First-principles data

Sr2ScVO6 (space group I4/m), neutral V-on-Sr antisite, 30-atom cell / DFT-PBEsol / average outward relaxation of the first-neighbor shell around the defect -0.084 Å / maximum atomic displacement in the host lattice 0.896 Å
TaWSe2Te2 (space group P3m1), As substituting for Te (next to 3 Ta), 1 in 8 / SCAN / DOS within ~0.4 eV of EF 0.403 states/eV per atom
PdPTe (space group Cm), neutral Te vacancy, 24-atom cell / DFT (LDA) / average outward relaxation of the first-neighbor shell around the defect -0.008 Å / maximum atomic displacement in the host lattice 0.226 Å
(001) B20 PtAl surface (space group P213), 9.8 Å thin film / DFT-PBE / work function 4.50 eV
Hf1 O4 V1 (space group P21), neutral Li_i, calculated in a cell of 24 atoms / DFT-PBEsol / net magnetic moment of the simulation cell (spin only) 5 μ_B / maximum local spin moment 0.995 μ_B
TiSnSi2O8 (space group Immm), Sb substituting for Si, 1 in 6 / DFT-PBE / lattice parameter a 5.892 Å / unit cell dimension b 6.396 Å / lattice constant c 6.496 Å / avg. dopant–NN distance (6 neighbors) 2.028 Å / ΔV_atom/V_atom 3.880 %
Cd4 S2 Se1 Te1 (space group Pm) / PET-OMat-S (machine-learned potential) / ΔHf -0.58 eV per atom
Al1 Fe1 La2 O6 (space group R-3) / PW91 / maximum local spin moment 3.883 μ_B
(11-20) alpha-AgAlO2 surface, 4.3 Å thin film / DFT (LDA) / E_vac − E_VBM 5.56 eV
thortveitite-type In2Si2O7 / DFT-PBEsol / ΔHf -2.35 eV per atom
Al1 N1 Ti2 (space group P63/mmc), C_N, 1 in every 8 substituted / DFT-PBEsol / DOS within ~0.4 eV of EF 0.439 states/eV per atom
(101) L10 NiPt surface, 17.4 Å thin film / PW91 / total magnetic moment per atom 0.54 μ_B/atom